Simulation summary

| crystal | functional | remark | calculated Tauc gap [eV] | refractive index at 633 nm |
|---|---|---|---|---|
| amorphous TiO2-HfO2 (molar ratio 77:23) | r²SCAN with HSE06's shift | a learned potential made the glass | 4.11 | 2.353 |
| amorphous HfO2–Al2O3–Ta2O5 (80.2 mol% HfO2, 12.6 mol% Al2O3, 7.2 mol% Ta2O5) | r²SCAN with HSE06's shift | a learned potential made the glass | 5.10 | 2.046 |